Simulation summary

When electron transport in ZnGa2SeS3 (space group P1) is calculated with HSE06+SOC, the Seebeck coefficient at 300 K (doping 1e+18 per cm³) is -304 μV/K, the Seebeck coefficient at 300 K (doping 1e+19 per cm³) is -129 μV/K and the Seebeck coefficient at 300 K (doping 1e+20 per cm³) is -35 μV/K.
When electrons in Rb2(OH)Br (space group P21/m) is calculated with HSE06+SOC, the Seebeck coefficient at 300 K (doping 1e+18 per cm³) is -374 μV/K, the Seebeck coefficient at 300 K (doping 1e+19 per cm³) is -187 μV/K and the Seebeck coefficient at 300 K (doping 1e+20 per cm³) is -56 μV/K.
When electron transport in AgHg2InS4 (space group I-42m) is calculated with HSE06+SOC, the Seebeck coefficient at 300 K (doping 1e+18 per cm³) is -215 μV/K, the Seebeck coefficient at 300 K (doping 1e+19 per cm³) is -73 μV/K and the Seebeck coefficient at 300 K (doping 1e+20 per cm³) is -22 μV/K.
We ran HSE06+SOC on electrons in Mg4Te3Se (space group R3m) and found that its Seebeck coefficient at 300 K (doping 1e+18 per cm³) is -300 μV/K, its Seebeck coefficient at 300 K (doping 1e+19 per cm³) is -126 μV/K and its Seebeck coefficient at 300 K (doping 1e+20 per cm³) is -33 μV/K.